Computed values

formula & symmetry & case & functional & lattice constant a [Å] & lattice constant c [Å] & mean distance from the doped site to its 2 nearest neighbours [Å] & change in volume per atom [%] \\
\hline
rhombohedral AuCs$_{5}$As$_{2}$ & R$\bar{3}$m & Zn incorporated on the Au sublattice, site fraction 1/4 & r2SCAN & 6.273 & 28.40 & 2.323 & 0.210 \\